A nearest-neighbor Va_O–W_Hf pair in monoclinic HfO2 (charge 0, spin 1, on the O site with 4 Hf at a mean 2.20 Å, about C1 symmetry, nucleus: Hf with 6 O at 2.06 to 2.19 Å, 3.32 Å from the atom with the most spin) was studied in DD-PBE0 on HSE06 geometries (remark: hardly checked against measurements for such a metal; the isotropic part lacks core polarization), where its A_iso(¹⁷⁷Hf) equals -15.4 MHz and its ¹⁷⁷Hf dipolar HFC A_dip (A∥ = A_iso + 2A_dip) equals -0.93 MHz.